First-principles data

CuTi5Sb2 [I4/mcm] / GGA-PBE / formation energy from the elements: -0.40 eV atom⁻¹
Fe2AsSe3 [C2/m] / r2SCAN+rVV10 / formation energy from the elements: -0.29 eV atom⁻¹
Fe2CdAg2S5 [Cc] / r²SCAN / formation energy from the elements: -0.49 eV atom⁻¹
HfOCl2 [P21/m] / r2SCAN+rVV10 / formation energy from the elements: -2.71 eV atom⁻¹
AgCs3Cl4 [C2] / r²SCAN / formation energy from the elements: -1.84 eV atom⁻¹
CuPbO2 [Imma] / r²SCAN / formation energy from the elements: -0.97 eV atom⁻¹
Ni2W3TiB4 [Pmm2] / r²SCAN / formation energy from the elements: -0.57 eV atom⁻¹
FeAcO3 [Pm-3m] / r2SCAN+U / formation energy from the elements: -2.84 eV atom⁻¹
Mn4TlAsS3 [Amm2] / r²SCAN / formation energy from the elements: -0.78 eV atom⁻¹
V4K2O9 [I-4] / r2SCAN+U / formation energy from the elements: -2.36 eV atom⁻¹
Zn5Ag5Ba2 [Amm2] / r²SCAN / formation energy from the elements: -0.23 eV atom⁻¹
ReNiF6 [I4/m] / r2SCAN+U / formation energy from the elements: -2.30 eV atom⁻¹
Fe2AlS4 [Fd-3m] / r²SCAN / formation energy from the elements: -0.73 eV atom⁻¹
LiGaS2 [P3121] / vdW-DF3-opt2 / formation energy from the elements: -1.00 eV atom⁻¹
VBe3N3 [P-6m2] / r²SCAN / formation energy from the elements: -1.22 eV atom⁻¹
IrOs2Ta2Zr [Imma] / r²SCAN / formation energy from the elements: -0.50 eV atom⁻¹
FeZrAs [P-62m] / r²SCAN / formation energy from the elements: -0.77 eV atom⁻¹
Cr2NaCsAs2 [P4/nmm] / r²SCAN / formation energy from the elements: -0.42 eV atom⁻¹
Mn2CeSi2 [I4/mmm] / r²SCAN / formation energy from the elements: -0.61 eV atom⁻¹
InPb2CsO6 [Cmcm] / r2SCAN+rVV10 / formation energy from the elements: -1.36 eV atom⁻¹
Eu2CCl2 [P-3m1] / r²SCAN / formation energy from the elements: -1.32 eV atom⁻¹
K2Au3 [P3121] / r²SCAN / formation energy from the elements: -0.28 eV atom⁻¹
BaK2SiO4 [Pmn21] / r²SCAN / formation energy from the elements: -2.60 eV atom⁻¹
U4YN5 [P4/nmm], no spin / r²SCAN / formation energy from the elements: -1.48 eV atom⁻¹